DFT results

DFT (LDA) predicts that Ge8S3Se4Te (space group P4/mmm, no. 123) has a computed band gap of 0.00 eV.

HSEsol predicts that AuAlGeSe4 (space group I-4) has a computed smallest direct gap of 1.872 eV and a hole mass (harmonic mean over directions) of 0.307 m_e.

DFT-PBEsol gives Ba5Ga5Sn (space group P-6m2, no. 187) ((0001)-plane biaxial strain: -2.4%) a density of states within about 0.4 eV of the Fermi level of 0.465 states/eV per atom, an energy relative to the unstrained cell of 6.093 meV/atom and a mean in-plane stress, positive in tension of -1.430 GPa.

DFT (LDA) predicts that InAlN2 (space group P-3m1, no. 164) has a hole mass (harmonic mean over directions) of 0.943 m_e.

DFT-PBEsol gives MgCdHg2Se4 (space group P-1, no. 2) a mean electron effective mass of 0.38 m_e.

DFT (r2SCAN) predicts that Sr2CuSb2O8 (space group C2/m) (on the lattice of Sr2CuP2O8) has an onset of strong absorption (10 per μm) of 3.498 eV, a reflectance at 589 nm of 11.99 %, a refractive index at 589 nm of 2.060, an extinction coefficient at 589 nm of 0.004, a refractive index at 193 nm of 1.982 and an extinction coefficient at 193 nm of 0.290.

SCAN+rVV10 predicts that Co5Ni3 (space group Cmmm, no. 65) (remark: doubtful: it includes the strain energy of another functional's geometry) has a formation energy of -0.03 eV/atom.

DFT (LDA) predicts that americium disulfide (space group P21/m, no. 11) (remark: not the ground state) has a net magnetic moment of 0.00 μB/atom.